Computed values

When TiO2 in the rutile structure with Al on 2 of the Ti sites and 1 O site left vacant in 8 formula units (lowest arrangement found, (100) film at 0% biaxial strain, space group Cm) is calculated with r2SCAN+rVV10 (remark: not checked against measurements), the ⟨Al–X⟩ bond length is 1.873 Å, the shortest bond distance involving aluminum is 1.781 Å, the effective co-ordination number of aluminum is 5.4, the largest deviation of Al from its ideal lattice site is 0.29 Å, the ⟨Ti–X⟩ bond length is 1.927 Å and the shortest bond distance involving titanium is 1.750 Å.
When the gas-phase ligand exchange Cu(iPr-amd) + SiH3N(CH3)2 → Cu(N(CH3)2) + SiH3N(C(CH3)(NCH(CH3)2))(CH(CH3)2) (iPr-amd: N,N'-diisopropylacetamidinate) is calculated with ωB97M-V//ωB97X-D3(BJ) (remark: not checked against measurements), the TS enthalpy at 298 K relative to separated reactants (singlet pathway, step 1 of 2) is -66.1 kJ/mol.
When tetrakis(dimethylamido)hafnium adsorbed on a full inhibitor layer of butanethiol (bound by BuSH → C4H9S* + ½ H2; 6.1 per nm²) on bare Co(0001) surface (1.47 nm² cell) is calculated with r2SCAN+rVV10, the minimum molecule–inhibitor H–H distance is 2.28 Å, the vertical distance of the precursor's Hf above the undisturbed layer's highest heavy atom is 4.0 Å and the net QTAIM (Bader) charge of the adsorbed species is 0.01 e.
When a free-standing ZrO2 slab (parent phase: polar orthorhombic Pca21, orientation: (011), cation layers: 8) (polar axis c, 1×2 cell, with 3 × (F⁻ added on the positive face and O replaced by F on the negative face) per 76 Å² cell) is calculated with r2SCAN+rVV10 (remark: not checked against measurements; it may have no barrier to the lower form; only metastable), the deviation of the cation interplanar spacing d_1,2 from its bulk value (planes indexed from the surface with positive polarization charge) is -18.3 %, the deviation of the cation interplanar spacing d_2,3 from its bulk value (planes indexed from the surface with positive polarization charge) is 5.7 %, the deviation of the cation interplanar spacing d_3,4 from its bulk value (planes indexed from the surface with positive polarization charge) is -4.2 %, the deviation of the cation interplanar spacing d_4,5 from its bulk value (planes indexed from the surface with positive polarization charge) is -0.7 %, the deviation of the cation interplanar spacing d_5,6 from its bulk value (planes indexed from the surface with positive polarization charge) is -0.3 % and the deviation of the cation interplanar spacing d_6,7 from its bulk value (planes indexed from the surface with positive polarization charge) is 1.7 %.